non-crystalline SiO2 with 4.1 surface OH per nm², reaction O-H* + SiMe3(OMe) → O-SiMe2(OMe)* + CH4 (first ligand exchange), slab model with a 1.45 nm² lateral cell by r2SCAN+rVV10 (remark: not checked against measurements; one patch of a glass that a learned potential made; the reference surface relaxed to a lower form) -> E_ads of the unreacted molecule (negative = bound) -1.02 eV, reaction energy from separated reactants to separated products -1.64 eV, E_rxn at the most stable site found (separated products vs. separated reactants) -2.09 eV, pre-desorption reaction energy, from separated reactants to adsorbed products -1.89 eV, desorption energy E_des (gaseous product) 0.25 eV
Si(100)-(2×1), with one H on each dimer atom, reaction Si-H* + SiMe3(NHSiMe3) → Si-SiMe3* + SiMe3(NH2) (ligand exchange on a hydrogen-ended surface), 1.18 nm² cell by RPBE//r2SCAN+rVV10 (remark: not checked against measurements) -> binding energy of the reactant to the surface (negative if bound) 0.31 eV, reaction energy from separated reactants to separated products 0.51 eV, pre-desorption reaction energy E_rxn (vs. separated reactants) 0.90 eV, desorption energy of the gaseous byproduct -0.39 eV